Q: What does DFT (PBEsol) give for MoWTaP3 (P3m1, no. 156)?
A: The volume per atom is 15 Å3/atom.

Task: estimate the DFT (PBE) result for magnesium germanium nitride (R3m, no. 160) ((0001)-plane biaxial strain: +2.4%).
Answer: elastic strain energy 12.57 meV/atom and mean in-plane stress σ_∥ (positive = tensile) 6.732 GPa